Crystal & Symmetry & Case & Method & Remark & Result \\
\hline
PtPd14Bi & Amm2 & V_{Pd}^{×} center (site 6 of 7), 32-atom cell, μi = μi(pure element) & DFT (r2SCAN) & - & defect formation energy 0.7 eV \\
Sr3MgIn & Cmcm & - & DFT (LDA) & - & density of states within about 0.2 eV of the Fermi energy 0.681 states/eV per atom \\
VRuIr6 & P4/mmm & Ir_{Ru}^{×} center, 32-atom cell, μi = μi(pure element) & hybrid DFT (HSE06) & doubtful: it includes the strain energy of another functional's geometry & defect formation energy 0.1 eV \\
CaLa2Zn3 & P4/mmm & - & DFT (r2SCAN) & - & computed band-gap energy 0.0 eV \\
In6P2As3Sb & C2 & Sb_{P}^{×} center (site 1 of 2), cell size N_atoms = 36 & hybrid DFT (HSE06) & - & computed width of the largest electronic gap close to EF 0.556 eV; computed electronic gap between occupied and empty levels 0.556 eV \\
RbMgCl3 & P63/mmc & neutral Mg vacancy, 40-atom cell, from the pure elements & DFT (PBEsol) & - & defect formation energy 7.6 eV \\
CoVO4 & C2/m & (001) surface, 5.9 Å film & DFT (PBEsol) & - & maximum spin magnetic moment on a single atom 1.534 μB \\
CaPtAl4 & P21/m & Zn_{Al} center (4-fold site), 1 out of 16 & BLYP & - & density of states within about 0.4 eV of the Fermi energy 0.338 states/eV per atom \\
IrCuAl2 & Cmme & Al_{Cu}^{×} center, 32-atom cell, μi = μi(pure element) & optB88-vdW & doubtful: it includes the strain energy of another functional's geometry & defect formation energy 1.5 eV \\
LiFeO3 & R-3 & Co_{Fe} center, 1 out of 8 & hybrid DFT (HSE06) & doubtful: it includes the strain energy of another functional's geometry & substitution energy 1.5 eV \\
Zr2PtGa2 & P4/mbm & - & MACE-MPA-0 (machine-learned potential) & - & compression modulus 132 GPa \\
Sr2Ca3Zn2 & C2/m & - & DFT (PBEsol) & - & atomic volume 35 Å³ per atom \\
(001) Cu5Zn6 surface & Immm & film thickness 11.3 Å & DFT (PBEsol) & - & work function 4.5 eV \\
NbSn4S8Se2 & P-3m1 & Cl_{Se} center, 1 out of 6 & r2SCAN+D3(BJ) & doubtful: the cells may differ in a second way, such as a distortion that only some of them made, so their differences needn't come from the stated change & substitution energy -0.6 eV \\
AgCu15Al4 & P4/mmm & Ge_{Al} center (site 2 of 2), 25% Ge substitution & DFT (r2SCAN) & doubtful: the k-mesh, or the interpolation on it, may be too coarse & cell length a 3.682 Å; unit-cell parameter c 18.15 Å \\
L12 TiIr3 & Pm-3m & Ta_{Ti} center, 1 out of 8 & HSE12s & - & density of states within about 0.4 eV of the Fermi energy 0.470 states/eV per atom \\
La2CrNiO6 & R-3 & - & DFT (r2SCAN) & - & atomic volume 12 Å³ per atom \\
(100) BaLaNO surface & Pca21 & film thickness 11.1 Å & MS1 & doubtful: it includes the strain energy of another functional's geometry & surface energy σ 0.6 J m⁻² \\
(100) Y3Sc2InN6 surface & C2/m & film thickness 10.0 Å & hybrid DFT (HSE06) & - & ionisation energy 3.6 eV \\
In2GaP2As & P-3m1 & V_{In}^{×} center, 24-atom cell, μi = μi(pure element) & DFT (PBEsol) & - & defect formation energy 1.7 eV \\
Sr10Bi4O3 & I4/mmm & Bi_{Sr}^{×} center (site 2 of 4), 34-atom cell, μi = μi(pure element) & vdW-DF2 & doubtful: it includes the strain energy of another functional's geometry & defect formation energy -0.5 eV \\
Ga2GeO & Fdd2 & - & GAM & - & density of states within about 0.4 eV of the Fermi energy 0.113 states/eV per atom \\
RbMoBr6 & R-3m & - & HSEsol & - & maximum spin magnetic moment on a single atom 0.928 μB \\
GaAl6P4As3 & Imm2 & Si_{P} center (site 2 of 2), 1 out of 8 & DFT (r2SCAN) & - & computed width of the largest electronic gap close to EF 1.250 eV; computed electronic gap between occupied and empty levels 0.000 eV \\